{"compound": "C15H10Se2", "space_group": "P-1", "method": "LDA", "hole mass (harmonic mean over directions) [m_e]": 4.767}
{"compound": "MgHCl", "space_group": "#194", "system": "+2.25% equibiaxial strain in (11-20), other strain components zero", "method": "GGA-PBEsol", "hole mass (harmonic mean over directions) [m_e]": 0.799, "energy relative to the unstrained cell [meV/atom]": 3.744, "mean in-plane stress, positive in tension [GPa]": 1.682}
{"compound": "BaMgAg2V2O8", "space_group": "P-3", "method": "TM", "hole mass (harmonic mean over directions) [m_e]": 2.186}
{"compound": "C10H8Cl2CuI2N2", "space_group": "P-1", "system": "+0.5% uniaxial strain along [100]", "method": "r2SCAN+D3(BJ)", "hole mass (harmonic mean over directions) [m_e]": 1.917, "largest spin moment on one atom [μB]": 0.595, "energy relative to the unstrained cell [meV/atom]": 0.112, "uniaxial stress, positive in tension [GPa]": 0.088}